DFT results

| compound | symmetry | case | theory | remark | result | experimental value |
|---|---|---|---|---|---|---|
| TiIrO4 | No. 65 | - | MACE-MPA-0 (machine-learned potential) | - | K0 207 GPa | - |
| Be3ZnS2Te2 | R3m | (11-20) surface, 9.6 Å film | vdW-DF-cx | doubtful: it includes the strain energy of another functional's geometry | surface energy per unit area 0.60 J m⁻² | - |
| zinc-blende ZnS | F-43m | neutral Zn vacancy, 32-atom cell | PBEsol | doubtful: the moment doesn't fit the electron count, so bands are partly filled on this k-mesh | theoretical max. energy gap near EF 2.104 eV; theoretical energy gap between occupied and unoccupied states 0.000 eV | undoped ZnS (sphalerite, F-43m): band gap 3.7 eV (0 K) |
| In3P2As | P3m1 | Cd substituting for In (next to 3 As and 1 P), 1 in 12 | PBE+D3(BJ) | doubtful | total spin moment per cell 0.210 Bohr magnetons; largest atomic spin magnetic moment 0.027 Bohr magnetons | - |
| InGa5N6 | No. 8 | C replacing N (site 1 of 6), 1 in 18 | HSE06@PBE | - | theoretical energy gap between occupied and unoccupied states 0.697 eV; total spin moment per cell 0.998 Bohr magnetons; largest atomic spin magnetic moment 0.164 Bohr magnetons | - |
| SnSe2 | - | Bi substituting for Sn in a sheet, 25% Bi | PBE | - | workfunction 5.63 eV | - |
| GaAlO3 | No. 148 | (11-20)-oriented surface, 4.9 Å film | PBE | - | surface energy per unit area 1.48 J m⁻² | - |
| ordered InP0.4As0.4Sb0.2 | No. 119 | - | LDA | without LO-TO splitting | highest-frequency Γ mode without LO–TO splitting 308 1/cm | - |
| SrPbBr2I2 | No. 12 | 2D form, 1 layer | HSE06@PBE | - | theoretical minimum vertical band gap 3.962 eV | - |
| Si2GeC | No. 186 | - | r2SCAN | - | near-Fermi-level density of states (DOS, window half-width ≈ 0.4 eV) 0.138 states/eV per atom | - |
| HfMo2 | Fd-3m | neutral Mo vacancy, 24-atom cell | PBEsol | - | mean outward displacement of first-shell atoms from the defect site -0.126 Å; maximum atomic displacement in the host lattice 0.129 Å | - |
| ordered SnSe0.25S1.75 | No. 156 | - | MACE-MPA-0+D3(BJ) (machine-learned potential) | without LO-TO splitting | highest-frequency Γ mode without LO–TO splitting 314 1/cm | - |